PBEsol predicts that a neutral missing Mo atom (site 3 of 3) in Mo6WNb [P4/mmm, tetragonal] (32-site supercell) has an average DOS within approximately ±0.4 eV of the Fermi level of 0.586 states/eV per atom.

HISS predicts that the AgPd4 (001) surface [Immm, orthorhombic] (film 6.9 angstroms in thickness) (remark: doubtful: it includes the strain energy of another functional's geometry) has a surface energy of 1.55 J m-2.

BEEF-vdW predicts that the dititanium carbide (100) surface [Pnma, orthorhombic] (film 14.9 angstroms in thickness) (remark: doubtful: it includes the strain energy of another functional's geometry) has a surface energy of 2.58 J m-2.

r2SCAN gives the Zr3Hf2N4 (10-10) surface [P-3m1, trigonal] (film 5.6 angstroms in thickness) an average DOS within approximately ±0.2 eV of the Fermi level of 0.715 states/eV per atom.

r2SCAN predicts that the gallium tantalate (001) surface [C2/m, monoclinic] (film 12.8 angstroms in thickness) has an electron affinity χ of 3.05 eV.

HSE06 gives the (010) surface of MnAl2 [Fddd] (5.9 Å film) (remark: doubtful) an E_vac − E_F of 4.66 eV.

LDA predicts that Se substituting for Cl (1-fold site) in PtTeCl2 [P21/m] (1 in 16) (remark: doubtful: the moment doesn't fit the electron count, so bands are partly filled on this k-mesh) has a computed largest E_g near the Fermi energy of 0.805 eV and a computed E_gap (HOMO-LUMO) of 0.000 eV.

PET-MAD-S 1.6 (machine-learned potential) gives the Sc2NS (11-20) surface [P63/mmc, hexagonal] (film 5.0 angstroms in thickness) a surface energy of 1.77 J m-2.

PBEsol predicts that the NiPt4Fe4 (100) surface [I4/mmm, tetragonal] (film 8.1 angstroms in thickness) has a magnetic moment per atom of 1.56 μ_B/atom.

r2SCAN predicts that a neutral missing Al atom (site 5 of 5) in Al5NAs4 [Cm, monoclinic] (50-site supercell) has a maximum atomic displacement in the host lattice of 1.055 Å.

HSE12s predicts that the (010) surface of CaBi2O4 [Fdd2] (8.9 Å film) has an electron affinity χ of 2.25 eV.

PBEsol gives Pd2SrP4 [I4/mmm, tetragonal] an average DOS within approximately ±0.4 eV of the Fermi level of 0.230 states/eV per atom, a VRH shear modulus G of 35.68 GPa, an E_Hill of 96.20 GPa, an elastic constant C11 of 189.5 GPa, an elastic constant C12 of 51.80 GPa and an elastic constant C13 of 77.88 GPa.